Computed values

1. AgCrSeTe (space group R3m): SevenNet-0 (machine-learned potential) lowest zone-center optical phonon frequency (negative if imaginary) 34.80 cm-1
2. Na3Cl2Br (space group P-6m2), -1.5% (0001) biaxial strain: HSE06+D3(BJ) calculated lowest direct bandgap 5.199 eV
3. manganese gallium nitride Mn3GaN (space group Pm-3m): r2SCAN meta-GGA (remark: doubtful) lowest zone-center optical phonon frequency (negative if imaginary) 146.7 cm-1
4. VW4Si10 (space group I4/mmm), at 4 GPa: DFT (PBE) ΔV/V0 -1.835 %
5. thorium copper germanide ThCu2Ge2 (space group P4/nmm): r²SCAN+SOC density of states within about 0.2 eV of the Fermi energy 0.259 states/eV per atom
6. Sb2S3 (space group R-3m), -1% (0001) biaxial strain: DFT-LDA (remark: doubtful: the gap is so narrow that the bands may be inverted) me* 0.16 m_e
7. Ca2Cu6P5 (space group I4/mmm): r2SCAN meta-GGA density of states within about 0.4 eV of the Fermi energy 0.186 states/eV per atom
8. WMoO6 (space group P21/m), at 4 GPa: DFT (PBE) (remark: doubtful) smallest first-neighbour distance of oxygen 1.716 Å